Calculated properties

formula	space group	theory	result
Cu2Cr3GeS8	R-3m	r²SCAN	⟨V_Bader⟩(Cu) 13.5 Å³; ⟨V_Bader⟩(Cr) 9.5 Å³; ⟨V_Bader⟩(Ge) 11.1 Å³; ⟨V_Bader⟩(S) 21.9 Å³
Mg₃Ca₃Sr	Cmmm, #65	r²SCAN	⟨V_Bader⟩(Sr) 28.8 Å³; ⟨V_Bader⟩(Ca) 22.3 Å³; ⟨V_Bader⟩(Mg) 52.4 Å³
C₆H₅FN₂O	P2₁/c, #14	r2SCAN+rVV10	⟨V_Bader⟩(C) 9.5 Å³; ⟨V_Bader⟩(H) 5.2 Å³; ⟨V_Bader⟩(O) 16.5 Å³; ⟨V_Bader⟩(N) 13.6 Å³; ⟨V_Bader⟩(F) 15.8 Å³
Ca3Pd4Bi8	Pbam	r2SCAN+rVV10	⟨V_Bader⟩(Ca) 14.5 Å³; ⟨V_Bader⟩(Pd) 21.9 Å³; ⟨V_Bader⟩(Bi) 31.8 Å³